Computed values

[HISS] (112̄0) InIr₂O₆ surface (P3̄1m, trigonal), 7.7 Å thin film: theoretical band gap = 0.00 eV
[PET-OMat-S (machine-learned potential)] TaMoRh8 (Cmmm): bulk modulus = 236 GPa
[r2SCAN] Pd₃S₂Tl₂ (R3̄m, rhombohedral): lattice constant a = 5.882 Å, lattice constant c = 14.18 Å
[r2SCAN] (001) Co₄Ni₅ surface (I4/mmm, tetragonal), 6.9 Å thin film: mean distance to the nearest neighbour = 2.409 Å, distance between the film's outermost nuclei = 5.158 Å, shortest distance between two atoms = 2.403 Å
[MS-B86bl] Y2TeSe (R3m), Br substituting for Se, 1 in 7 (remark: doubtful): density of states within about 0.4 eV of the Fermi level = 0.461 states/eV per atom
[HISS] (110) CrHf₂Rh surface (P4/mmm, tetragonal), 9.0 Å thin film: density of states within about 0.2 eV of the Fermi level = 0.368 states/eV per atom, spin polarisation near the Fermi level = -42.80 %, largest spin moment on one atom = 3.867 μB
[HSE06] (001) CaCu₄P₂ surface (P4₂/mnm, tetragonal), 5.6 Å thin film (remark: doubtful: this k-mesh is coarse for a metal): work function = 4.35 eV
[r2SCAN] Ga₅RuSc (P4/mmm, tetragonal): density of states within about 0.4 eV of the Fermi level = 0.348 states/eV per atom